With r2SCAN meta-GGA, we obtain for the H_i defect in α-beryllia (q = +1) (remark: such values missed their lab check) an initial-state O 1s binding-energy shift from the perfect crystal (one atom 1.0 Å from the defect's centre) of 2.22 eV, an initial-state O 1s binding-energy shift from the perfect crystal (mean over 3 atoms 2.1 Å from the defect's centre) of 0.93 eV, an initial-state O 1s binding-energy shift from the perfect crystal (mean over 6 atoms 2.8 Å from the defect's centre) of 0.59 eV and an initial-state O 1s binding-energy shift from the perfect crystal (one atom 3.5 Å from the defect's centre) of 1.46 eV. With PBE0-D3(BJ)/SMD//B3LYP-D4, we obtain for Si-Cl bond cleavage in Si(SiH3)3-Cl (cluster model of halogen-etched Si) by aqueous HF2⁻ (3 additional explicit water molecules, 1 M etchant, associative pathway, not the lowest path found) (remark: this method missed its lab check; rough, as a constrained structure stands in for a saddle) a Gibbs energy barrier at 25 °C (largest rise from the reactants or any minimum reached first) of 77.8 kJ/mol. Calculations on antipolar orthorhombic Pbca HfO2 with cation fractions of 3.12% yttrium and 3.12% niobium (fully relaxed Hf30YNbO64 supercell, one special quasi-random structure) with DFT (PBEsol) (remark: not checked against measurements) yield a shortest edge of the pseudocubic cell of 4.996 Å, a middle edge of the pseudocubic cell of 5.051 Å and a longest edge of the pseudocubic cell of 5.221 Å. With r2SCAN meta-GGA, we obtain for interstitial O in amorphous Ga-Zn oxide (Ga:Zn = 5:1) (at a site where it rests at charge 0 as a peroxide ion, with O bonded to Zn at 2.05 Å, Ga at 2.11 Å, Ga at 2.34 Å, and O bonded to Ga at 1.83 Å) (remark: a learned potential made the glass; not checked against measurements, and a related check on crystals missed; one site in one model) a transition level above valence band (0/-2) of 0.86 eV. Calculations on an F atom (bonded to N of the surface) of reacted F2 (split into F (on N) and F (on Si)) on β-Si3N4(0001) with 6.0 F and 6.0 NH per nm² (0.67 nm⁻² coverage) with HSE06 ΔSCF on r2SCAN+rVV10 geometries (remark: not checked against measurements; other products may be lower; less sure, as electrons probably drifted into a level that the hole pulls down) yield a core-level F 1s binding-energy shift (relative to F bonded to F in gaseous F2) of -5.79 eV. Calculations on an O atom (bonded to 2 In, 1 Ga and 1 Zn; 3.01 Å from the defect) at an O vacancy holding one H (charge -1; as H on metal; the missing O was bonded to 1 Ga and 3 Zn; nearest metals Zn at 2.0 Å, Ga at 2.2 Å, Zn at 2.5 Å, Zn at 2.5 Å and Zn at 2.7 Å) in a-InGaZnO4 (low density, 5.53 g/cc) with HSE06 on r2SCAN geometries (remark: such values missed their lab check; a learned potential made the glass; it may ionize in a larger cell; metals trap two of the electrons, and in HSE06 such forms are almost never as stable as charge +1) yield a quadrupole coupling C_Q of ¹⁷O of -3.65 MHz. With PBEsol ΔSCF on r2SCAN+rVV10 geometries, we obtain for a P atom (bonded to 3 H, and to Al of the surface) of intact adsorbed PH3 on bare α-Al2O3 (0001) substrate (0.73 nm⁻² coverage) (remark: not checked against measurements) a core-level P 2p3/2 binding-energy shift (relative to P bonded to 3 H in gaseous PH3) of 0.61 eV. Calculations on orthorhombic Pca2₁ Hf0.5Zr0.5O2 (film orientation (111), biaxial strain +2%, one Hf16Zr16O64 SQS, switching path: uniform, via tetragonal) with r2SCAN meta-GGA (remark: the same calculation in r2SCAN+rVV10 missed its lab check; real films switch at far lower fields) yield an intrinsic coercive field from the path's steepest slope (forward) of 10.4 MV/cm and an intrinsic coercive field from the path's steepest slope (backward) of 10.1 MV/cm. Calculations on the reaction O-H* + MoO2Cl2 → O-MoO2Cl* + HCl at a full inhibitor layer of trimethoxy(propyl)silane (bound by Si(nPr)(OMe)3 + H* → SiC5H13O2* + CH4O; 2.5 per nm²) on OH-terminated amorphous HfO2 (6.7 OH nm⁻²) (1.19 nm² periodic slab model) with rev-vdW-DF2//r2SCAN+rVV10 (remark: not checked against measurements; one patch of a glass that a learned potential made; other bonds change too) yield a reaction energy (from the separated reactants to the separated products) of 0.19 eV. With rev-vdW-DF2, we obtain for SiHF(ads) → SiF(ads) + H(ads) on C54-TiSi2(131) (Si/Ti termination, a < b < c) (remark: this method missed its lab check) an activation barrier from the adsorbed reactant of 0.39 eV. With PBE0-D3(BJ)/SMD//B3LYP-D4, we obtain for aqueous Si-Ge scission with HF as the etching species (Si(SiH3)2(OH)-GeH3 cluster for SiGe) (explicit solvation by 3 further H2O, 1 mol dm⁻³ etchant, by an associative mechanism) (remark: this method missed its lab check; in ωB97M-V/SMD it lies below a neighboring minimum, so is no barrier from that side) a Gibbs energy of the third transition state relative to the separated reactants (2 H transfers, 25 °C) of 59.8 kJ/mol. Calculations on the aqueous conversion of [CeF(H2O)7]²⁺ (distorted dodecahedral, doublet) to [CeF(H2O)6]²⁺ (pentagonal bipyramidal, doublet) (H₂O(l) used to balance the equation) with r2SCAN-D4/SMD//B3LYP-D4 with no outer waters (remark: not checked against measurements; Ce's f orbital was held fixed, which can move it by several kJ/mol) yield a standard Gibbs energy change at 25 °C of 11.1 kJ/mol.